Computed values

Ir4CuNi3 (Pmm2)
functional: r²SCAN
volume per atom: 12.7 Å^3/atom